Calculated properties

PBEsol on HSE06 geometries run on wurtzite gallium mononitride, pair made of a Be atom occupying a Ga lattice site and a P atom occupying a N lattice site, charge 0, spin 1/2, about Cs symmetry, nucleus: N with 1 Be at 1.73 Å and 3 Ga at 1.96 to 1.97 Å, 2.99 Å from the atom with the most spin, mean of 2 alike finished: ¹⁴N isotropic hyperfine coupling constant = 7.87 MHz, nitrogen-14 anisotropic hyperfine parameter (A∥ − a)/2 = 3.74 MHz, ¹⁴N nuclear quadrupole coupling constant = -0.97 MHz, Voronoi atomic spin population ρ = 0.074 electrons
r²SCAN on HSE06 geometries run on wurtzite aluminium nitride [P63mc], Re atom occupying an Al lattice site, charge +2, spin 1, about C3v symmetry, nucleus: N with 4 Al at 1.89 to 1.99 Å, 2.84 Å from the atom with the most spin (remark: in a test radical the isotropic part was over 25% off the all-electron value) finished: ¹⁴N isotropic hyperfine coupling constant = -0.52 MHz, nitrogen-14 anisotropic hyperfine parameter (A∥ − a)/2 = 0.08 MHz